DFT results

PBE+rVV10L run on NaLaO2 (I41/amd), (110) surface, 6.8 Å film (remark: doubtful: it includes the strain energy of another functional's geometry) finished: surface energy = 1.3 J/m2
revPBE run on monoclinic NaOH (P21/m), (010) surface, 6.8 Å film (remark: doubtful: it includes the strain energy of another functional's geometry) finished: surface energy = 0.3 J/m2
SevenNet-l3i5 (machine-learned potential) run on K2S3 (Cmc21), (100) surface, 3.6 Å film finished: surface energy = 0.2 J/m2
rev-vdW-DF2 run on VCo3(100) surface (I4/mmm, No. 139), film 6.9 angstroms in thickness (remark: doubtful: it includes the strain energy of another functional's geometry) finished: surface energy = 3.2 J/m2
DFT (PBEsol) run on Sn2SeTe(11-20) surface (R-3m, No. 166), film 4.3 angstroms in thickness finished: surface energy = 0.3 J/m2
DFT (PBEsol) run on LiGe2N3(110) surface (Cmc21, No. 36), film 14.3 angstroms in thickness finished: surface energy = 1.5 J/m2
DFT (PBEsol) run on CuPt-ordered Ga2AsSb(11-20) surface, film 6.2 angstroms in thickness finished: surface energy = 0.6 J/m2
PBE+D3(BJ) run on MgSiN2(11-20) surface (R3m, No. 160), film 7.7 angstroms in thickness (remark: doubtful: it includes the strain energy of another functional's geometry) finished: surface energy = 1.4 J/m2
DFT (PBE) run on Mg4PdZn (C2/m), (100) surface, 15.2 Å film finished: surface energy = 0.7 J/m2
r2SCAN meta-GGA run on antiferrodistortive SrTiO3(100) surface, film 11.0 angstroms in thickness finished: surface energy = 1.2 J/m2
DFT (PBEsol) run on NaCl-type BaO(110) surface, film 7.9 angstroms in thickness (remark: doubtful: it includes the strain energy of another functional's geometry) finished: surface energy = 0.7 J/m2
DFT (PBE) run on ZrSiO4(100) surface (I-4m2, No. 119), film 5.6 angstroms in thickness finished: surface energy = 0.6 J/m2
DFT-LDA run on OsSb2 (Pnnm), (100) surface, 11.9 Å film finished: surface energy = 2.3 J/m2
DFT (PBE) run on Co2HfSi2(100) surface (I4/mmm, No. 139), film 7.4 angstroms in thickness (remark: doubtful: it includes the strain energy of another functional's geometry) finished: surface energy = 2.6 J/m2
LAK run on Al4P2AsSb(010) surface (Cm, No. 8), film 10.1 angstroms in thickness (remark: doubtful: it includes the strain energy of another functional's geometry) finished: surface energy = 0.8 J/m2
DFT (PBE) run on tetragonal ZrO2(100) surface, film 7.2 angstroms in thickness (remark: doubtful: it includes the strain energy of another functional's geometry) finished: surface energy = 1.0 J/m2; vs experiment: ZrO2 (tetragonal, P42/nmc): mean surface energy = 0.9 J/m² (powder, nanostructure, surface enthalpy, nanocrystalline, area from XRD crystallite size, oxide melt solution calorimetry)